First-principles data

Formula; System; Method; Remark; Desorption energy (E_des) of the etch product [eV]
α-AlF3 (11-20) surface; reaction Al(PMe3)2* + 3 F* → Al vacancy + AlF3(PMe3)2(g) at a top Al atom (originally bonded to 5 F), A = 1.39 nm² per surface cell; ωB97M-V//r²SCAN+rVV10; "not checked against measurements; a state may be metastable"; 3.78
fluorinated monoclinic HfO2(-111), with 18.3 F per nm²; "reaction Hf(OiPr)2* + 2 F* → Hf vacancy + HfF2(OiPr)2(g) at a top Hf atom (originally bonded to 6 F; already out on the surface, 6.3 Å from its lattice site), in a rebuilt form of the surface, 1.31 nm² cell"; rev-vdW-DF2//r²SCAN+rVV10; "not checked against measurements; includes a rearrangement of the surface; the surface has many rebuilt forms, and lower ones may exist; the surface is metastable, as it has a lower form"; 2.52